## gaseous ZrClBr2, name: dibromochlorozirconium
ωB97M-V//ωB97X-D3(BJ) results
remark: a ground state's spin is unsure
Zr-centred 4d character of the orbital holding the additional electron in the structurally relaxed anion: 83 %
Br-centred 4p character of the orbital holding the additional electron in the structurally relaxed anion: 11 %
weight of the relaxed anion's excess-electron orbital outside the span of the occupied free-atom shells: 6 %
root-mean-square orbital radius r_rms of the excess electron (relaxed anion): 1.6 angstrom

## Si(110) with a monolayer of H (one on each outermost Si atom), etch step (*Si)(*SiH)2SiH + HF(g) → (*SiH)2SiHF + *SiH (HF breaking the Si-Si back bond), 1.25 nm² cell
rev-vdW-DF2//r2SCAN+rVV10 results
remark: r2SCAN+rVV10 missed its lab check on barriers
activation energy from the adsorbed state: 1.75 eV
barrier height relative to the separated reactants: 1.62 eV
Ea,rev: 2.20 eV

## Ta(NMe2)5 adsorbed on bare TiN(100), coverage 0.86 per nm², intact
r2SCAN+rVV10 results
remark: this method missed its lab check
adsorption energy E_ads (negative = exothermic): -1.99 eV

## gaseous Rh(EtCp)(chd), chd: 1,3-cyclohexadiene
PBE0-D3(BJ) results
minimum centre–ligand Rh–C bond length: 2.088 angstrom
longest center-to-ligand Rh-C distance: 2.271 angstrom
central-atom Rh partial charge, IAO scheme: 0.69 e
q_Bader of the central Rh: 0.47 e

## ZrCo3B2 (P6/mmm, No. 191)
TASK results
remark: not checked against measurements; the lattice has imaginary phonons at 295 K in one or more functionals
AFS (sum of spin-up and spin-down): 26.9 Å⁻²
average carrier speed at the Fermi level: 5.03 ×10⁵ m/s
DOS at EF: 0.451 states/(eV atom)

## W at an Ta site in a-Cu50Ta50, mean over sites
DFT (r2SCAN) results
remark: a learned potential made the glass
W Bader charge: -0.38 e
Bader volume of W: 18.5 Å^3
local magnetic moment of W: 0.0 μ_B
minimum interatomic distance to W: 2.53 angstrom

## 4H-SiC(000-1) with single-bilayer steps and hydrogen passivation everywhere but the reaction site, reaction SiH2Cl* + H* → SiH2* + HCl(g) (elimination from an adsorbed fragment; the group's Cl leaves with the other site's H, and its Si atom bonds to that site) at two neighbouring atoms of a step's edge (Si-SiH2Cl and Si-H), 2.62 nm² cell
HSE06-D3(BJ)//r2SCAN+rVV10 results
remark: not checked against measurements
activation energy: 2.61 eV
Ea,rev (from adsorbed products): 0.52 eV

## the reaction Ni(tmeda)Cl* + AlH(CH3)2Cl* → Ni(tmeda)(CH3)Cl* + AlH(CH3)Cl* on Al/Ni-terminated NiAl(110), tmeda: tetramethylethylenediamine
r2SCAN+rVV10//rev-vdW-DF2 results
remark: this method puts whole depositions too far uphill; a bond is so stretched that an adsorbate may be little more than its pieces
ΔE of reaction with adsorbates at infinite separation: -0.12 eV

## interstitial metal atom, Tl, in organosilicate low-k dielectric (SiCOH) with [CH3]/[Si] = 2/3, charge 0, mean over cells' lowest sites
r2SCAN+rVV10 on r2SCAN geometries results
remark: not checked against measurements; the glass is a bond-switching model
formation energy with μ_Tl = E(bulk Tl): 1.77 eV
E_sol (ref. free Tl atom): -0.58 eV

## a-HfO2 with a surface OH coverage of 6.7 per nm², reaction O-H* + Hf(NMe2)4 → O-Hf(NMe2)3* + HNMe2 (Hf(NMe2)4 = tetrakis(dimethylamido)hafnium) at a full inhibitor layer of (diethylamino)trimethylsilane (bound by SiMe3(NEt2) + H* → SiC3H9* + C4H11N; 2.5 per nm²), 1.19 nm² cell
r2SCAN+rVV10 results
remark: not checked against measurements; a surface atom is drawn up, over an unknown barrier; one patch of a glass that a learned potential made
ΔE_rxn (separated reactants → adsorbed products): -0.50 eV
net reaction energy with reactants and products at infinite separation: -0.06 eV

## imidazole adsorbed on bare Mo(110), coverage 0.89 per nm², intact
r2SCAN+rVV10 results
net charge of the adsorbed species by Bader partitioning: -1.25 e
adsorbate-induced work function change: -0.83 eV

## a-SiO2 with a surface OH coverage of 4.1 per nm², reaction O-H* + HfCl4 → O-HfCl3* + HCl at a full inhibitor layer of butyltrihydroxysilane (bound by Si(nBu)(OH)3 + H* → SiC4H11O2* + H2O; 2.8 per nm²), less one molecule per cell,, 1.45 nm² cell
ωB97M-V//r2SCAN+rVV10 results
remark: not checked against measurements; one patch of a glass that a learned potential made; the slab has a lower form; the top may be a constrained point on the way into the layer
TS energy relative to separated reactants: -1.08 eV
activation barrier from the adsorbed state: 0.68 eV
shift of the transition-state energy by the inhibitor, inhibited less uninhibited surface, each at its best site: -0.37 eV